When Sc5Ni2As [I4/mcm] is calculated with r²SCAN, the interband ε2 (3 eV) is 14 and the interband ε2 (5 eV) is 7.7.